Computed values

When MgNiNpO6 (C2/c) is calculated with r2SCAN+U, the mean electron effective mass is 29.00 electron masses.
When tetragonal V2MoPd9 (P4/mmm, No. 123) is calculated with r²SCAN, the mean Bader charge (V) is 1.25 e, the mean Bader charge (Mo) is 1.02 e and the mean Bader charge (Pd) is -0.39 e.
When orthorhombic Er3CrS6 (Pnnm, No. 58) is calculated with r²SCAN, the Curie temperature without 4f moments is 40 K, the mean field temperature without 4f moments is 102 K, the Curie Weiss temperature without 4f moments is 98 K, the magnon bandwidth is 35 meV, the spin wave stiffness is 34 meV Å² and the exchange stiffness is 0.21 pJ/m.
We ran r2SCAN shifted to the HSE06 gap on CaAg(SeO3)2 (C2/c) and found that its calculated onset above band gap is 0.04 eV, its onset of direct absorption at 10 per μm is 2.25 eV, its direct absorption at 589 nm is 0.00 per μm and its efficiency of an ideal solar cell 0.5 μm thick by direct absorption is 10.4 %.